Computed values

With DFT (PBE), we obtain for monoclinic K4NiPdAs4 [C2/m] (remark: doubtful: it includes the strain energy of another functional's geometry) an energy of mixing from K2NiAs2 and K2PdAs2 in the Cmcm structure of -1.495 meV/atom.